DFT results

Calculations on the O-site Cl dopant in amorphous InGaZnO (In/Ga/Zn = 4/1/1) with HISS (remark: a learned potential made the glass; not checked against measurements; the sites that gave a value needn't be typical) yield a standard deviation over sites of the reaction energy of filling the O vacancy (from ½Cl2, charge +2 when empty and +1 when filled, Fermi level at the conduction band minimum) of 0.68 eV. Calculations on substitutional Cl on the O site in amorphous Ga-Zn-O (Ga:Zn = 5:1) with HSE06 (relaxed in HSE06) (remark: a learned potential made the glass; not checked against measurements) yield a standard deviation over sites of the reaction energy of filling the O vacancy (from ½Cl2, charge 0 when empty and +1 when filled, Fermi level at the conduction band minimum) of 0.67 eV.